Simulation summary

Compound  System  Method  Remark  Transition-state N–H distance (reacting atoms) [angstrom]  Transition-state O–H distance (reacting atoms) [angstrom]
amorphous HfO2 with 6.7 OH per nm²  reaction Hf(NMe2)4 → HfC8H24N4(H)* (in which the surface's O-H bond parts, with what it took from the surface in brackets; Hf(NMe2)4 = tetrakis(dimethylamido)hafnium) at a full inhibitor layer of hexafluoroacetylacetone (enol) (bound by Hhfac + OH* → C5HO2F6* + H2O; 2.5 per nm²), 1.19 nm² cell  r²SCAN+rVV10  an unconfirmed saddle; one patch of a glass that a learned potential made  1.31  1.23